First-principles data

formula & symmetry & case & theory & result & experimental value \\
\hline
orthorhombic Mg3Ni2F12 & Cmmm & - & r2SCAN+U & crystal density 3.70 g cm⁻³; signed distance to the hull of all other phases (positive above) 29 meV atom⁻¹ & - \\
monoclinic Mn2O(AsO4) & C2/c & - & r2SCAN+U & crystal density 4.43 g cm⁻³ & - \\
tetragonal Cs2TlNbTe4 & I-42d & - & r2SCAN+rVV10 & crystal density 4.87 g cm⁻³; signed distance to the hull of all other phases (positive above) 71 meV atom⁻¹; E_coh 3.36 eV per atom & - \\
rhombohedral K4ZnSb2 & R-3m & - & r2SCAN+rVV10 & crystal density 2.64 g cm⁻³; signed distance to the hull of all other phases (positive above) 7 meV atom⁻¹; E_coh 2.11 eV per atom & - \\
Pd2IBrCl2 & Pc & - & r2SCAN+rVV10 & crystal density 5.29 g cm⁻³; E_coh 2.90 eV per atom & - \\
Nb2Ni2In & Cmmm & no spin & r2SCAN & crystal density 9.02 g cm⁻³; E_coh 5.08 eV per atom; DOS at the Fermi level 0.573 per eV per atom & - \\
orthorhombic LiMnO2 & Pnma & - & r2SCAN+U+rVV10 & crystal density 4.33 g cm⁻³; signed distance to the hull of all other phases (positive above) 25 meV atom⁻¹ & LiMnO2 (orthorhombic, Pmmn): density = 4.2 g/cm³ \\
rhombohedral Mn4Co4NiSn & R-3m & - & PBE & crystal density 8.38 g cm⁻³; E_coh 4.39 eV per atom; DOS at the Fermi level 0.50 per eV per atom & - \\
Ac2CuO4 & I4/mmm & - & r2SCAN & crystal density 8.75 g cm⁻³; signed distance to the hull of all other phases (positive above) 17 meV atom⁻¹; E_coh 5.98 eV per atom & - \\
hexagonal K2OsTaO6 & P63/mmc & - & r2SCAN & crystal density 7.03 g cm⁻³; signed distance to the hull of all other phases (positive above) 17 meV atom⁻¹; E_coh 5.67 eV per atom & - \\
rhombohedral AgBiP2S6 & R3 & - & r2SCAN+rVV10 & crystal density 4.18 g cm⁻³; signed distance to the hull of all other phases (positive above) 5 meV atom⁻¹; E_coh 3.47 eV per atom & - \\
monoclinic (H3O)YF4 & Cc & - & PBE & crystal density 3.15 g cm⁻³; signed distance to the hull of all other phases (positive above) 31 meV atom⁻¹; E_coh 4.61 eV per atom & - \\
tetragonal Na2CaV2O6 & I4/mmm & - & r2SCAN+U & crystal density 3.53 g cm⁻³; signed distance to the hull of all other phases (positive above) 83 meV atom⁻¹ & - \\
hexagonal Sc2CBi & P63/mmc & - & r2SCAN & crystal density 6.86 g cm⁻³; signed distance to the hull of all other phases (positive above) -60 meV atom⁻¹; E_coh 5.27 eV per atom; DOS at the Fermi level 0.28 per eV per atom & - \\
rhombohedral Cs3Zr2Cl9 & R-3 & - & r2SCAN+rVV10 & crystal density 3.64 g cm⁻³; E_coh 4.15 eV per atom & - \\
orthorhombic Na2FeO4 & Cmcm & - & PBE & crystal density 2.77 g cm⁻³; signed distance to the hull of all other phases (positive above) -87 meV atom⁻¹; E_coh 4.19 eV per atom & - \\